orthorhombic Bi1 Cs1 Nb2 O7 (Pmc2₁)
functional: r2SCAN meta-GGA
1D u_rms(Cs) at 0 K: 0.047 Å
1D u_rms(Bi) at 0 K: 0.033 Å
1D u_rms(Nb) at 0 K: 0.033 Å
1D u_rms(O) at 0 K: 0.061 Å

tetragonal F6 K2 Na1 Ni1 (I4/mmm)
functional: r2SCAN+U
CBM effective mass: 4.50 m_0

orthorhombic In4 Ir2 Y5 (Pbam), Mössbauer hyperfine parameters of 193Ir
functional: r2SCAN meta-GGA
electric quadrupole splitting at the iridium nucleus: 5.17 mm/s
principal EFG component V_zz at the Ir site: 29.9 ×10²¹ V/m²
electric field gradient asymmetry η at the iridium nucleus: 0.88

chalcopyrite zinc germanium phosphide (I-42d)
functional: r2SCAN meta-GGA
h⁺ polaron eff. mass: 0.39 m_0

orthorhombic Hg1 La1 Rb1 S3 (Cmcm)
functional: r2SCAN+rVV10
principal EFG component V_zz at the Hg site: -26.0 ×10²¹ V/m²
electric field gradient asymmetry η at the mercury nucleus: 0.17
unsigned quadrupole coupling constant (QCC) of Hg: 244 MHz
highest ν_NQR(Hg): 122 MHz

Cs3Er3US8 (R-3m)
functional: r2SCAN+rVV10
U spin moment magnitude (with SOC, without 4f moments): 1.77 μB

FeCo6 (C2/m)
functional: r2SCAN with spin–orbit coupling
magnetocrystalline anisotropy coefficient: 0.012 MJ/m³
MCA energy: 0.0008 meV per magnetic atom

orthorhombic Ba3 Rh1 (Cmcm)
functional: r2SCAN+rVV10
principal EFG component V_zz at the Rh site: -4.67 ×10²¹ V/m²
electric field gradient asymmetry η at the rhodium nucleus: 0.35

cubic Ba3 In4 Ir4 (I-43m), Mössbauer hyperfine parameters of 193Ir
functional: r2SCAN meta-GGA
electric quadrupole splitting at the iridium nucleus: -1.97 mm/s
principal EFG component V_zz at the Ir site: -12.8 ×10²¹ V/m²
electric field gradient asymmetry η at the iridium nucleus: 0.00

rhombohedral Ga3 Mn1 Rh4 (R-3m)
functional: r2SCAN with spin–orbit coupling
orbital moment per Mn atom (M ∥ c): 0.018 μB
Mn orbital moment for magnetization along the a axis: 0.020 μB

monoclinic N6 Si2 Sr5 (C2/c), free holes
functional: r2SCAN with spin–orbit coupling
S at carrier concentration 1e+21 cm⁻³ and T = 300 K: 62 μV K⁻¹

trigonal barium zinc tantalate (Ba₃ZnTa₂O₉) (P-3m1), free holes
functional: HSE06 with spin–orbit coupling
S at carrier concentration 1e+18 cm⁻³ and T = 300 K: 753 μV K⁻¹
S at carrier concentration 1e+19 cm⁻³ and T = 300 K: 555 μV K⁻¹
S at carrier concentration 1e+20 cm⁻³ and T = 300 K: 359 μV K⁻¹
S at carrier concentration 1e+21 cm⁻³ and T = 300 K: 176 μV K⁻¹

La8CoIrAu2 (P2/m)
functional: r2SCAN meta-GGA
unsigned quadrupole coupling constant (QCC) of Ir: 833 MHz
highest ν_NQR(Ir): 434 MHz
principal EFG component V_zz at the Au site: -23.7 ×10²¹ V/m²
electric field gradient asymmetry η at the gold nucleus: 0.03
unsigned quadrupole coupling constant (QCC) of Au: 314 MHz
highest ν_NQR(Au): 157 MHz

tetragonal F4 Gd1 Rb1 (P4/mmm)
functional: r2SCAN with spin–orbit coupling
magnetocrystalline anisotropy coefficient: -0.16 MJ/m³
MCA energy: -0.10 meV per magnetic atom

film of tetragonal niobium phosphide (001) on orthorhombic Bi₂TeO₆(010)
functional: r2SCAN+rVV10
remark: this method failed a lab check: work of separation
interfacial work of separation: 2.04 J m-2

monoclinic Ge1 Nb2 O6 (Cc), Ti-on-Nb substitution (TiNb), site 4a at 0.16 0.25 0.38, in the growth that favours it most
functional: r2SCAN with HSE06 band edges
ΔE_f(q = 0) with the Fermi energy at the VBM: 1.30 eV
ΔE_f(q = -1) with the Fermi energy at the VBM: 2.07 eV

trigonal Ba3 O9 Sn2 Ti1 (P-3m1), free holes
functional: HSE06 with spin–orbit coupling
largest ratio of power factor to scattering time at 300 K: 33 ×10¹⁰ W/(m K² s)
largest ratio of power factor to scattering time at 600 K: 55 ×10¹⁰ W/(m K² s)
largest ratio of power factor to scattering time at 900 K: 68 ×10¹⁰ W/(m K² s)

triclinic Ga1 O3 P1 S1 (P1)
functional: r2SCAN meta-GGA
square root of the a-axis mean-square displacement of O at 298 K: 0.110 Å
rms displacement of O along the b axis at 298 K: 0.110 Å
rms vibrational amplitude of oxygen in the c direction at 298 K: 0.119 Å
square root of the a-axis mean-square displacement of S at 298 K: 0.099 Å
rms displacement of S along the b axis at 298 K: 0.182 Å
rms vibrational amplitude of sulfur in the c direction at 298 K: 0.145 Å

orthorhombic Al1 Cr5 Nb6 (Immm)
functional: r2SCAN meta-GGA
12 component of the elastic stiffness tensor in Voigt notation: 120 GPa
13 component of the elastic stiffness tensor in Voigt notation: 153 GPa
23 component of the elastic stiffness tensor in Voigt notation: 120 GPa

Zr2Fe3Ni (P63/mmc)
functional: r2SCAN with spin–orbit coupling
orbital moment per Zr atom (M ∥ c): -0.009 μB
orbital moment per Fe atom (M ∥ c): 0.050 μB
Zr orbital moment for magnetization along the a axis: -0.008 μB
Fe orbital moment for magnetization along the a axis: 0.047 μB

tetragonal Au4 La1 Pd8 (I4/mmm), Mössbauer hyperfine parameters of 197Au
functional: r2SCAN meta-GGA
electric quadrupole splitting at the gold nucleus: 1.39 mm/s
principal EFG component V_zz at the Au site: 12.1 ×10²¹ V/m²
electric field gradient asymmetry η at the gold nucleus: 0.71

rhombohedral Ba2 Ga1 Pt1 (R3m)
functional: r2SCAN+rVV10
principal EFG component V_zz at the Pt site: 29.4 ×10²¹ V/m²
electric field gradient asymmetry η at the platinum nucleus: 0.00

1T-HfS2 (P-3m1)
functional: r2SCAN with spin–orbit coupling
remark: The undoped crystal's own electrons and holes change the coefficient by 10 μV/K or more up to 10¹⁸ per cm³ at 900 K, and the second set's often at heavier doping and lower temperature too. Those values hang on the gap, and on giving electrons and holes the same relaxation time. r2SCAN usually makes a gap too narrow. HSE06 gives these bands a gap of 1.84 eV
600 K thermoelectric power (TEP) without doping: -164 μV K⁻¹

K (Im-3m)
functional: revTPSS
longitudinal sound speed c_l: 2.43 km/s
transverse acoustic velocity: 1.22 km/s
θ_Debye: 90.2 K
measured: longitudinal speed of sound 2.6 km/s, transverse speed of sound 1.22 km/s (293 K), Debye temperature 100 K

double perovskite strontium yttrium ruthenate
functional: r2SCAN with spin–orbit coupling
orbital magnetic moment of ruthenium with spins along [1 0 0.64]: -0.016 μB
orbital moment μ_L of Ru for b-axis magnetisation: -0.017 μB

rhombohedral Au2 Li1 Mg4 Pd1 (R-3m)
functional: r2SCAN meta-GGA
electric field gradient asymmetry η at the gold nucleus: 0.00
unsigned quadrupole coupling constant (QCC) of Au: 16.7 MHz
highest ν_NQR(Au): 8.36 MHz

rhombohedral Au1 Na3 S2 (R-3c)
functional: r2SCAN meta-GGA
electron polaron mass: 0.98 m_0

triclinic B2 H10 Li1 N2 Na1 (P-1), S-on-N substitution (SN), site 2i at 0.11 0.76 0.14, in equilibrium with the phases into which the crystal would decompose
functional: r2SCAN with HSE06 band edges
ΔE_f(q = +1) with the Fermi energy at the VBM: -0.30 eV

monoclinic F6 Ir1 Sr1 (C2/m)
functional: r2SCAN meta-GGA
unsigned quadrupole coupling constant (QCC) of Ir: 786 MHz
highest ν_NQR(Ir): 393 MHz

Cs2RbO (C2/m)
functional: r2SCAN+rVV10
D(E_F): 0.06 per eV per atom
γ_bare: 0.56 mJ/(mol K²)

orthorhombic Nb2 O14 S3 (Pna2₁), Nb self-interstitial (Nbᵢ), in the growth that favours it most
functional: r2SCAN with HSE06 band edges
remark: further charges may be stable
ΔE_f(q = +3) with the Fermi energy at the VBM: -5.46 eV
ΔE_f(q = +2) with the Fermi energy at the VBM: -2.66 eV
ΔE_f(q = +1) with the Fermi energy at the VBM: 1.50 eV
ΔE_f(q = 0) with the Fermi energy at the VBM: 5.22 eV

tetragonal Ba1 Ir1 N1 (P4₂/mmc)
functional: r2SCAN meta-GGA
visible light transmission (VLT) through a 10 nm film: 49 %